Calculated properties

- FeLa2C (Immm, No. 71): r2SCAN+rVV10 exfoliation energy 63.8 meV/Å², exfoliation energy 222 meV/atom, layer states at Fermi level 0.64 per eV per atom, layer work function 3.02 eV, layer thickness between outermost nuclei 3.55 Å
- BiIn2Te4 (P4/nnc), (101) surface, ending in half a plane of Te over half a plane of In, half a plane of Te and Te, from the bulk band edges: hybrid DFT (HSE06) ionization energy 5.66 eV
- (010) GaMgF5 surface (C222_1, No. 20), 2 F termination above Mg: DFT (r2SCAN) outer atoms move out from slab middle (F) -0.08 Å
- Ba7ZrB6O18 (R-3, No. 148), substitutional lanthanum impurity at the barium site (LaBa), Wyckoff site 3a, x = 0, y = 0, z = 0: r2SCAN with HSE06 band edges (remark: further charges may be stable) unpaired electrons (charge +1) 0.00, unpaired electrons (charge 0) 1
- MgCdTe2 (R3m), Cr on Mg's site, in the growth that favours it most: r2SCAN+rVV10 with HSE06 band edges formation energy with Fermi level at valence band top (charge +2) 0.63 eV, formation energy with Fermi level at valence band top (charge +1) 0.39 eV, formation energy with Fermi level at valence band top (charge 0) 0.90 eV, formation energy with Fermi level at valence band top (charge -1) 2.48 eV
- SnHg2Rb2Te4 (C2/m, No. 12), substitutional barium impurity at the rubidium site (BaRb): hybrid DFT (HSE06) transition level above valence band (+1/0) 0.75 eV, transition level below conduction band (+1/0) 0.00 eV
- (10-11) Bi10Te3 surface (R-3m, No. 166), Bi termination above Te, Bi, Bi, Bi, Bi, Te, Bi, Bi and Bi: r2SCAN+rVV10 outer atoms move out from slab middle (Bi) -0.13 Å
- (101) PrRbTe4 surface (P4/nbm, No. 125), Te termination above Te and RbPr: r2SCAN+rVV10 outer atoms move out from slab middle (Te) -0.24 Å
- PtZrGe (Pnma, No. 62), isolated P solute atom: DFT (r2SCAN) (remark: it replaces Ge; with a chemical potential of -0.78 eV for the replaced atom) heat of solution from its element -1.16 eV
- (101) Ni2UB2C surface (I4/mmm, No. 139), half a layer of U termination above Ni: DFT (r2SCAN) tensile surface stress averaged over directions 1.0 N/m
- monoclinic dysprosium sesquioxide, interstitial oxygen (O_{i}): DD-RSH-CAM (remark: 4f levels left out) transition level above valence band (+1/0) 0.75 eV, transition level below conduction band (+1/0) 6.08 eV, transition level above valence band (0/-2) 3.39 eV, transition level below conduction band (0/-2) 3.44 eV
- Al2CaBa2As4 (C2/m, No. 12), aluminum-site vacancy (VAl): r2SCAN+rVV10 with HSE06 band edges (remark: further charges may be stable) transition level above valence band (0/-1) 0.04 eV, transition level below conduction band (0/-1) 0.80 eV, transition level above valence band (-1/-2) 0.82 eV, transition level below conduction band (-1/-2) 0.01 eV